Calculated properties

Calculations on ZrWSn2Se8 (space group C2/m) with r²SCAN yield an E_form of -0.63 eV per atom.
Calculations on MnSi2 (space group Fm-3m) with r²SCAN yield an E_form of -0.02 eV per atom.
With r²SCAN, we obtain for SnPb4Se2Te3 (space group R3m) an E_form of -0.52 eV per atom.
Calculations on InSbSTe2 (space group C2/m) with r2SCAN+D3(BJ) yield an E_form of -0.39 eV per atom.
Calculations on RuB (space group P63/mmc) with HSE06 yield an E_form of -0.24 eV per atom.
Calculations on MgCu2ZnGa2 (space group P-3m1) with HSE06 yield an E_form of -0.08 eV per atom.
Calculations on BaCaCu (space group I4mm) with PBEsol+SOC (remark: doubtful: it includes the strain energy of another functional's geometry) yield an E_form of 0.04 eV per atom.
With SCAN, we obtain for Pt2CdZn (space group Pmmm) an E_form of -0.46 eV per atom.
Calculations on SrAl2C2 (space group P-3m1) with PBEsol yield an E_form of -0.13 eV per atom.
Calculations on MgZr2Ti (space group P4/mmm) with RPA@r2SCAN yield an E_form of 0.01 eV per atom.
Calculations on SbSeO (space group I4/mmm) with r2SCAN+D3(BJ)-ATM yield an E_form of -0.69 eV per atom.
With PET-MAD-S 1.6+D3(BJ) (machine-learned potential), we obtain for Sr2PtSe (space group P4/mmm) an E_form of -1.48 eV per atom.
Calculations on Si5Ge3 (space group P1) with HSE06 yield an E_form of 0.19 eV per atom.
With LDA, we obtain for SrCaTi2SnO8 (space group Cm) (remark: doubtful: it includes the strain energy of another functional's geometry) an E_form of -3.15 eV per atom.
With SevenNet-l3i5 (machine-learned potential), we obtain for ThTl2F6 (space group P-62m) an E_form of -3.17 eV per atom.
With r2SCAN+SOC, we obtain for Al5P3BiSb (space group R3m) an E_form of -0.39 eV per atom.
Calculations on MgHgS2 (space group Pmc2_1) with AM05 (remark: doubtful: it includes the strain energy of another functional's geometry) yield an E_form of -0.73 eV per atom.
With optB88-vdW, we obtain for AsSb3STe5 (space group R3m) an E_form of -0.15 eV per atom.
With r2SCAN+rVV10, we obtain for Mg2Hg2Se3Te (space group P3m1) an E_form of -0.73 eV per atom.
With HSE06, we obtain for K4GaB3C4 (space group Imm2) an E_form of 0.44 eV per atom.
With optB86b-vdW, we obtain for Mg2IrAl3 (space group P6_3/mmc) an E_form of -0.44 eV per atom.
Calculations on Zr2VCr (space group R-3m) with HSE06 (remark: doubtful) yield an E_form of -0.05 eV per atom.
With vdW-DF3-opt2, we obtain for TiNbSb (space group I4mm) an E_form of -0.32 eV per atom.
With LDA, we obtain for Ti4GaC2S (space group P-6m2) an E_form of -1.17 eV per atom.